Calculated properties

| formula | space group | case | theory | remark | result |
|---|---|---|---|---|---|
| Hf5Ge3 | P63/mcm | substitutional scandium on the hafnium site (8-fold site), on 1 of 20 sublattice sites | r²SCAN | - | unit-cell parameter a 7.955 Å; unit cell dimension c 5.535 Å; avg. dopant–NN distance (8 neighbors) 2.806 Å; change in cell volume per atom -0.024 % |
| Nb2PtSi2 | P4/mbm | substitutional gold on the platinum site, on 1 of 6 sublattice sites | PBEsol | - | D(E) averaged from about 0.4 eV below to about 0.4 eV above EF 0.556 states/eV per atom |
| Gd2OS2 | P21/c | (010) surface, 10.4 Å film | PBEsol | - | calculated bandgap energy 1.79 eV |
| Ti5NbZn6 | Immm | (001) face, 17.8 Å thick film | PBEsol | - | D(E) averaged from about 0.2 eV below to about 0.2 eV above EF 0.907 states/eV per atom; spin polarization P close to the Fermi level -4.03 %; maximum atom-resolved spin moment 0.767 μB |
| pyrochlore indium germanate | - | substitutional calcium on the indium site, on 1 of 8 sublattice sites | mBEEF | doubtful: it includes the strain energy of another functional's geometry | substitutional energy -1.97 eV |
| V5Pd | C2/m | (100) face, 8.9 Å thick film | PBEsol | - | work function φ 4.01 eV |
| KFeMo2O8 | P-3m1 | (10-10) face, 4.9 Å thick film | LDA+U | - | net spin moment 0.42 μ_B/atom |
| Fe4CoAl2 | R-3m | - | LDA | - | D(E) averaged from about 0.2 eV below to about 0.2 eV above EF 0.875 states/eV per atom; spin polarization P close to the Fermi level 40.45 %; maximum atom-resolved spin moment 1.978 μB |
| NbSn3S8 | C2/m | - | r2SCAN+D3(BJ) | - | mean layer spacing 5.862 Å |
| D022 vanadium trialuminide | I4/mmm | substitutional palladium on the vanadium site, on 1 of 9 sublattice sites | optB88-vdW | doubtful: it includes the strain energy of another functional's geometry | substitutional energy 0.07 eV |
| W5Mo4 | C2/m | (100) face, 4.7 Å thick film | r²SCAN | - | mean distance to the closest neighbouring atom 2.569 Å; slab thickness between the outermost nuclei 3.155 Å; shortest interatomic distance 2.507 Å |
| Cd4Sn5GeO16 | P-1 | neutral oxygen vacancy (site 7 of 8), 26-atom simulation cell, with respect to the elemental phases | r²SCAN | - | ΔEf 4.54 eV |